Formula, Space group, System, Functional, Remark, Surface formation energy [J m⁻²]
thortveitite-type yttrium disilicate(111) slab, -, -, r2SCAN meta-GGA, -, 1.34
cubic GaCr2Te4(111) slab, Fd-3m, -, r2SCAN meta-GGA, -, 0.38
trigonal ScAl4Ti5N10(01-13) slab, P3m1, -, r2SCAN meta-GGA, -, 2.00
cristobalite-type boron arsenate(112) slab, -, -, r2SCAN meta-GGA, -, 0.78
hexagonal Mg3W2Mo3N10(10-11) slab, P63/mmc, -, r2SCAN meta-GGA, may be polar, 2.94
monoclinic LiLu2Mg2AsS4(001) slab, C2/m, -, r2SCAN meta-GGA, -, 0.67
monoclinic K2Mn4FeAlO12(001) slab, C2/m, -, r2SCAN+U, -, 0.40
tetragonal MgCdSn2P4(001) slab, I-4, -, r2SCAN+rVV10, -, 0.93
tetragonal AgMgBeAlTe4(001) slab, I-4, -, r2SCAN meta-GGA, -, 0.44
LaY(BO3)2, P21/c, (10-1) surface, r2SCAN meta-GGA, -, 0.97
orthorhombic ordered InAs0.25P0.75(100) slab, Pmn21, -, r2SCAN+rVV10, -, 0.73
Ti3Ru3AsP2, Pnma, (101) surface, r2SCAN+rVV10, -, 2.27
rhombohedral Mn4FeTe5(10-14) slab, R-3m, -, r2SCAN meta-GGA, perhaps lowered by a distortion, 0.45
orthorhombic Ti3AlN(131) slab, Cmcm, -, r2SCAN meta-GGA, -, 2.34
ErPdHg, P-62m, (20-21) surface, r2SCAN meta-GGA, -, 1.12
monoclinic Ba2PbSbO6(101) slab, C2/m, -, r2SCAN meta-GGA, -, 0.54
tetragonal Ni2Be2P(110) slab, I4mm, no spin, r2SCAN meta-GGA, -, 1.00
triclinic nickel dichromate(010) slab, P-1, -, r2SCAN+U, -, 0.22
WC-type niobium nitride(20-21) slab, P-6m2, -, r2SCAN meta-GGA, -, 2.95
B2 MnNi(211) slab, -, -, r2SCAN meta-GGA, -, 2.30
tetragonal HgZn2Be7Te10(001) slab, P-4m2, -, r2SCAN+rVV10, may be polar, 1.06
HgCdTe2, Cmmm, (010) surface, r2SCAN+rVV10, -, 0.26
rhombohedral LiTaI6(10-10) slab, R-3, -, r2SCAN+rVV10, -, 0.22
monoclinic Ba2SrIr2O9(001) slab, Cm, -, r2SCAN meta-GGA, may be polar, 0.42
ZrTaAsS, P3m1, (20-21) surface, r2SCAN+rVV10, -, 2.10
hexagonal Co3Ni(20-21) slab, P63/mmc, -, r2SCAN meta-GGA, -, 2.57
orthorhombic RbMnHfF7(010) slab, Cmcm, -, r2SCAN+U, -, 0.33
tetragonal Mo3Si4(110) slab, I4/mmm, -, r2SCAN meta-GGA, -, 2.18
hexagonal ruthenium monosulfide(11-21) slab, P63/mmc, -, r2SCAN meta-GGA, perhaps lowered by a distortion, 0.51
PtHg2, P-3m1, (01-12) surface, r2SCAN+rVV10, -, 0.49
rhombohedral CaHf(BO3)2(01-12) slab, R-3, -, r2SCAN meta-GGA, -, 0.81
tetragonal YbW4C4(101) slab, I4/m, -, r2SCAN meta-GGA, -, 2.33